r²SCAN predicts that N on O's site next to interstitial H in monoclinic ZrO2 [P21/c] (charge +2, on the O site with 3 Zr at 2.05 to 2.16 Å, atom: Zr with 6 O at 2.10 to 2.23 Å and 1 N at 2.30 Å, 2.3 Å from the defect) has a net Bader charge on Zr in the ground state of 2.63 e and a Bader charge difference Δq of Zr (defective minus pristine crystal) of -0.03 e.